DFT results

Si: the Si(001) surface with 1 Cl and 2 Ge added, structure cd0fb3
functional: PBEsol
net change in energy since the start: -1.32 eV